Formula	Space group	Theory	Result
InCuGeSe₄	I4̄, #82	r²SCAN+rVV10	rms displacement of Cu along c at 298 K 0.125 Å; Cu RMS displacement ⊥ c at 298 K 0.137 Å; rms displacement of In along c at 298 K 0.117 Å; In RMS displacement ⊥ c at 298 K 0.110 Å; rms displacement of Ge along c at 298 K 0.094 Å; Ge RMS displacement ⊥ c at 298 K 0.110 Å
Ga₅P₃Te₂S	Pmm2, #25	r²SCAN	RMS atomic displacement (Te, a axis, 298 K) 0.095 Å; u_rms(Te) along b at 298 K 0.091 Å; rms displacement of Te along c at 298 K 0.102 Å; RMS atomic displacement (S, a axis, 298 K) 0.147 Å; u_rms(S) along b at 298 K 0.093 Å; rms displacement of S along c at 298 K 0.093 Å
GaZnCuSe₃	Cm, #8	r²SCAN	RMS atomic displacement (Cu, a axis, 298 K) 0.127 Å; u_rms(Cu) along b at 298 K 0.125 Å; rms displacement of Cu along c at 298 K 0.131 Å; RMS atomic displacement (Zn, a axis, 298 K) 0.116 Å; u_rms(Zn) along b at 298 K 0.115 Å; rms displacement of Zn along c at 298 K 0.115 Å
SnP₂Se₃S₃	R3, #146	r²SCAN+rVV10	rms displacement of Sn along c at 298 K 0.130 Å; Sn RMS displacement ⊥ c at 298 K 0.096 Å; rms displacement of P along c at 298 K 0.116 Å; P RMS displacement ⊥ c at 298 K 0.092 Å; rms displacement of Se along c at 298 K 0.141 Å; Se RMS displacement ⊥ c at 298 K 0.111 Å
RbGeIO6	P312	r²SCAN	rms displacement of O along c at 298 K 0.104 Å; O RMS displacement ⊥ c at 298 K 0.086 Å
AgBS₂	P2₁, #4	r²SCAN	RMS atomic displacement (S, a axis, 298 K) 0.159 Å; u_rms(S) along b at 298 K 0.144 Å; rms displacement of S along c at 298 K 0.107 Å
Nb₂TiZnO₈	P2, #3	r²SCAN	RMS atomic displacement (Zn, a axis, 298 K) 0.085 Å; u_rms(Zn) along b at 298 K 0.108 Å; rms displacement of Zn along c at 298 K 0.073 Å; RMS atomic displacement (Ti, a axis, 298 K) 0.082 Å; u_rms(Ti) along b at 298 K 0.076 Å; rms displacement of Ti along c at 298 K 0.069 Å
CsSiP₂O₇F	P2₁, #4	r²SCAN	RMS atomic displacement (F, a axis, 298 K) 0.098 Å; u_rms(F) along b at 298 K 0.108 Å; rms displacement of F along c at 298 K 0.113 Å
stannous sulfate	P1̄, #2	r²SCAN+rVV10	RMS atomic displacement (Sn, a axis, 298 K) 0.119 Å; u_rms(Sn) along b at 298 K 0.111 Å; rms displacement of Sn along c at 298 K 0.133 Å; RMS atomic displacement (S, a axis, 298 K) 0.106 Å; u_rms(S) along b at 298 K 0.103 Å; rms displacement of S along c at 298 K 0.101 Å
manganese(IV) carbonate	P2₁/c, #14	r²SCAN+U	RMS atomic displacement (O, a axis, 298 K) 0.073 Å; u_rms(O) along b at 298 K 0.112 Å; rms displacement of O along c at 298 K 0.082 Å
CuCdCl₄·4H₂O	P1̄, #2	r²SCAN+rVV10	RMS atomic displacement (O, a axis, 298 K) 0.178 Å; u_rms(O) along b at 298 K 0.149 Å; rms displacement of O along c at 298 K 0.153 Å; RMS atomic displacement (H, a axis, 298 K) 0.235 Å; u_rms(H) along b at 298 K 0.215 Å; rms displacement of H along c at 298 K 0.231 Å
GdMoN3	C2/c	r²SCAN	RMS atomic displacement (Gd, a axis, 298 K) 0.097 Å; u_rms(Gd) along b at 298 K 0.077 Å; rms displacement of Gd along c at 298 K 0.080 Å; RMS atomic displacement (Mo, a axis, 298 K) 0.066 Å; u_rms(Mo) along b at 298 K 0.072 Å; rms displacement of Mo along c at 298 K 0.066 Å
Tl₃AsS₃	R3m, #160	r²SCAN+rVV10	rms displacement of Tl along c at 298 K 0.218 Å; Tl RMS displacement ⊥ c at 298 K 0.164 Å; rms displacement of As along c at 298 K 0.121 Å; As RMS displacement ⊥ c at 298 K 0.138 Å; rms displacement of S along c at 298 K 0.202 Å; S RMS displacement ⊥ c at 298 K 0.138 Å
VTi₂AlO₆	P1, #1	r²SCAN+U	RMS atomic displacement (Al, a axis, 298 K) 0.061 Å; u_rms(Al) along b at 298 K 0.062 Å; rms displacement of Al along c at 298 K 0.062 Å; RMS atomic displacement (Ti, a axis, 298 K) 0.060 Å; u_rms(Ti) along b at 298 K 0.061 Å; rms displacement of Ti along c at 298 K 0.061 Å
ZnMn2GeO6	R3	r²SCAN+U	rms displacement of O along c at 298 K 0.078 Å; O RMS displacement ⊥ c at 298 K 0.071 Å
ordered Hg₀.₂₅Cd₀.₇₅S	Pmn2₁, #31	r²SCAN+rVV10	RMS atomic displacement (Hg, a axis, 298 K) 0.169 Å; u_rms(Hg) along b at 298 K 0.170 Å; rms displacement of Hg along c at 298 K 0.172 Å; RMS atomic displacement (Cd, a axis, 298 K) 0.140 Å; u_rms(Cd) along b at 298 K 0.141 Å; rms displacement of Cd along c at 298 K 0.145 Å
WMn₂Se₄	P1, #1	r²SCAN	RMS atomic displacement (Mn, a axis, 298 K) 0.097 Å; u_rms(Mn) along b at 298 K 0.095 Å; rms displacement of Mn along c at 298 K 0.097 Å; RMS atomic displacement (W, a axis, 298 K) 0.082 Å; u_rms(W) along b at 298 K 0.083 Å; rms displacement of W along c at 298 K 0.080 Å
SnTiMg₂O₆	R3, #146	r²SCAN	rms displacement of O along c at 298 K 0.072 Å; O RMS displacement ⊥ c at 298 K 0.068 Å
CuAg₂PO₄	P1, #1	r²SCAN	RMS atomic displacement (P, a axis, 298 K) 0.090 Å; u_rms(P) along b at 298 K 0.097 Å; rms displacement of P along c at 298 K 0.100 Å; RMS atomic displacement (O, a axis, 298 K) 0.122 Å; u_rms(O) along b at 298 K 0.133 Å; rms displacement of O along c at 298 K 0.132 Å
Cu2HgSnTe3Se	Cm	r²SCAN+rVV10	RMS atomic displacement (Sn, a axis, 298 K) 0.115 Å; u_rms(Sn) along b at 298 K 0.115 Å; rms displacement of Sn along c at 298 K 0.109 Å; RMS atomic displacement (Te, a axis, 298 K) 0.118 Å; u_rms(Te) along b at 298 K 0.116 Å; rms displacement of Te along c at 298 K 0.117 Å
CdGaSbTe	R3m	r²SCAN+rVV10	rms displacement of Te along c at 298 K 0.118 Å; Te RMS displacement ⊥ c at 298 K 0.137 Å
AuGeP	C2, #5	r²SCAN	RMS atomic displacement (P, a axis, 298 K) 0.082 Å; u_rms(P) along b at 298 K 0.069 Å; rms displacement of P along c at 298 K 0.067 Å
ordered Cd₀.₈Zn₀.₂Se	R3m, #160	r²SCAN+rVV10	rms displacement of Cd along c at 298 K 0.156 Å; Cd RMS displacement ⊥ c at 298 K 0.153 Å; rms displacement of Zn along c at 298 K 0.132 Å; Zn RMS displacement ⊥ c at 298 K 0.132 Å; rms displacement of Se along c at 298 K 0.132 Å; Se RMS displacement ⊥ c at 298 K 0.132 Å
rhombohedral BiI3	R-3	r²SCAN+rVV10	Bi RMS displacement ⊥ c at 298 K 0.143 Å; I RMS displacement ⊥ c at 298 K 0.166 Å
magnesium telluride	R3m, #160	r²SCAN+rVV10	rms displacement of Mg along c at 298 K 0.147 Å; Mg RMS displacement ⊥ c at 298 K 0.144 Å; rms displacement of Te along c at 298 K 0.134 Å; Te RMS displacement ⊥ c at 298 K 0.134 Å
Rb2CuV2O4(PO4)2	P21/c	r²SCAN	RMS atomic displacement (V, a axis, 298 K) 0.097 Å; u_rms(V) along b at 298 K 0.090 Å; rms displacement of V along c at 298 K 0.091 Å; RMS atomic displacement (P, a axis, 298 K) 0.088 Å; u_rms(P) along b at 298 K 0.079 Å; rms displacement of P along c at 298 K 0.085 Å
ordered AgAlTe₁.₅Se₀.₅	C2, #5	r²SCAN+rVV10	RMS atomic displacement (Te, a axis, 298 K) 0.131 Å; u_rms(Te) along b at 298 K 0.122 Å; rms displacement of Te along c at 298 K 0.119 Å; RMS atomic displacement (Se, a axis, 298 K) 0.111 Å; u_rms(Se) along b at 298 K 0.119 Å; rms displacement of Se along c at 298 K 0.124 Å
B₂S₂O₉	C2, #5	r²SCAN+rVV10	RMS atomic displacement (O, a axis, 298 K) 0.090 Å; u_rms(O) along b at 298 K 0.087 Å; rms displacement of O along c at 298 K 0.102 Å
WGdO₄Cl	C2/m, #12	r²SCAN	RMS atomic displacement (O, a axis, 298 K) 0.116 Å; u_rms(O) along b at 298 K 0.136 Å; rms displacement of O along c at 298 K 0.119 Å; RMS atomic displacement (Cl, a axis, 298 K) 0.098 Å; u_rms(Cl) along b at 298 K 0.202 Å; rms displacement of Cl along c at 298 K 0.103 Å
NbGe2	P6222	r²SCAN	rms displacement of Nb along c at 298 K 0.055 Å; Nb RMS displacement ⊥ c at 298 K 0.056 Å; rms displacement of Ge along c at 298 K 0.063 Å; Ge RMS displacement ⊥ c at 298 K 0.070 Å
ordered Na₀.₅Li₀.₅PbBr₃	R3, #146	r²SCAN+rVV10	rms displacement of Br along c at 298 K 0.184 Å; Br RMS displacement ⊥ c at 298 K 0.175 Å
NH4VO(PO4)·H2O	P21	r²SCAN+U+rVV10	RMS atomic displacement (N, a axis, 298 K) 0.124 Å; u_rms(N) along b at 298 K 0.135 Å; rms displacement of N along c at 298 K 0.137 Å; RMS atomic displacement (H, a axis, 298 K) 0.188 Å; u_rms(H) along b at 298 K 0.188 Å; rms displacement of H along c at 298 K 0.206 Å